Calculations on Mg3ZnO4 (space group P4/mmm) with rigid-ion Morse (force field) yield an energy relative to the R-3m phase of 1.00 meV atom⁻¹. Calculations on sodalite-type magnesium oxide with rigid-ion Morse (force field) yield an energy relative to the R-3m phase of 206.5 meV atom⁻¹.